First-principles data

a freestanding (101)-oriented tetragonal HfO₂ (P42/nmc) thin film with a thickness of 6 cation layers ((hkl) on the 3.6 × 3.6 × 5.2 Å cell, no adsorbates, 1 Si replacing Hf per 45 Å² in-plane cell, dopants in the first subsurface cation plane) was studied in r2SCAN+rVV10 (remark: not checked against measurements), where its mean Δ bond vector, doped vs undoped, in cation layer 1 from the dopant-side face equals 0.44 Å, its mean Δ bond vector, doped vs undoped, in cation layer 2 from the dopant-side face equals 0.34 Å, its mean Δ bond vector, doped vs undoped, in cation layer 3 from the dopant-side face equals 0.18 Å, its mean Δ bond vector, doped vs undoped, in cation layer 4 from the dopant-side face equals 0.07 Å, its mean Δ bond vector, doped vs undoped, in cation layer 5 from the dopant-side face equals 0.03 Å and its mean Δ bond vector, doped vs undoped, in cation layer 6 from the dopant-side face equals 0.02 Å.

a free-standing (111) slab of monoclinic (P21/c) HfO₂ with 6 cation layers (bare, doped with 1 Al for Hf and 1 interstitial H per 49 Å² cell, dopants in the middle layers) was studied in r2SCAN+rVV10 (remark: not checked against measurements), where its average change in bond vectors upon doping, cation layer 1 counted inward from the surface, mean over both sides equals 0.03 Å, its average change in bond vectors upon doping, cation layer 2 counted inward from the surface, mean over both sides equals 0.05 Å and its average change in bond vectors upon doping, cation layer 3 counted inward from the surface, mean over both sides equals 0.17 Å.

an unsupported (101) thin film of I41/amd anatase TiO₂ with a thickness of 6 metal-atom layers (2×1, no adsorbates, 1 Zn_Ti + 1 V_O / 39 Å², dopants in the outermost cation layer) was studied in r2SCAN+rVV10 (remark: not checked against measurements), where its mean Δ bond vector, doped vs undoped, in cation layer 1 from the dopant-side face equals 0.38 Å, its mean Δ bond vector, doped vs undoped, in cation layer 2 from the dopant-side face equals 0.10 Å, its mean Δ bond vector, doped vs undoped, in cation layer 3 from the dopant-side face equals 0.05 Å, its mean Δ bond vector, doped vs undoped, in cation layer 4 from the dopant-side face equals 0.02 Å, its mean Δ bond vector, doped vs undoped, in cation layer 5 from the dopant-side face equals 0.01 Å and its mean Δ bond vector, doped vs undoped, in cation layer 6 from the dopant-side face equals 0.01 Å.

a freestanding (100)-oriented ZrO₂ thin film 6 cation layers thick, cut from the ferroelectric orthorhombic Pca2_1 phase (c-axis polarization, clean 1×2 cell, 1 substitutional Be on Zr and 1 O vacancy per 51 Å² cell, dopants at mid-thickness) was studied in r2SCAN+rVV10 (remark: not checked against measurements; the doped film is only metastable), where its average change in bond vectors upon doping, cation layer 1 counted inward from the surface, mean over both sides equals 0.17 Å, its average change in bond vectors upon doping, cation layer 2 counted inward from the surface, mean over both sides equals 0.23 Å and its average change in bond vectors upon doping, cation layer 3 counted inward from the surface, mean over both sides equals 0.40 Å.